Calculated properties

Formula, Space group, Case, Method, Remark, Specific surface energy [J m⁻²]
tetragonal Li3W2N5 (lithium tungsten nitride), #80, (101)-oriented surface, r2SCAN, -, 0.86
Tl2Cu2Hf3Se8, C2/m, (20-1) surface, r2SCAN+rVV10, -, 0.28
SrCu2GeS4, I-42m, (001) surface, r2SCAN, -, 0.31
orthorhombic PbTi2O5 (lead titanium oxide), #59, (001)-oriented surface, r2SCAN, -, 0.50
Dy2Au3Ga5, Cmc21, (021) surface, r2SCAN, -, 1.18
hexagonal NaBeAs (sodium beryllium arsenide), #194, (0001)-oriented surface, r2SCAN+rVV10, may be polar, 1.15
triclinic La7LuAg8O16 (lanthanum lutetium silver oxide), #2, (-211)-oriented surface, r2SCAN, -, 0.58
Be8Cd8Ge16BiP31, P1, (01-1) surface, r2SCAN, -, 0.86